HSE06 predicts that Nb2O5 (niobium pentoxide) (space group #12) has an average distance between Nb and its 5 nearest neighbours of 1.921 angstrom.
r²SCAN gives InNbO4 (indium niobate) (space group #5) an average distance between Nb and its 5 nearest neighbours of 1.970 angstrom.
r²SCAN predicts that LiNb3O8 (space group P21/c) has an average distance between Nb and its 5 nearest neighbours of 1.961 angstrom.